crystal & method & remark & result \\
\hline
nitrogen occupying one sulfur site in a single layer of 2H-MoS$_{2}$ in vacuum with both in-plane lattice constants expanded by 4% & r2SCAN+rVV10 & a lower bound, as the guest's own compounds aren't counted; not checked against measurements & neutral-state formation energy, Mo-rich, relative to N$_{2}$ gas for N 0.83 eV; neutral-state formation energy, S-rich, relative to N$_{2}$ gas for N 2.14 eV \\
Mn_W-V_S defect pair in a free-standing 2H-WS$_{2}$ monolayer & rev-vdW-DF2 & its spin or shape changed in this method; not checked against measurements & formation energy when neutral (from α-Mn, bcc W and α-S) 3.84 eV \\
V atom occupying the tungsten site next to adsorbed atomic hydrogen in a single 2H-WSe$_{2}$ layer in vacuum & DFT-HSE06 & the same atoms are lower as another defect; a hybrid suits the metal reservoir poorly; not checked against measurements & formation energy when neutral (from bcc V, H2 gas and bcc W) 0.36 eV \\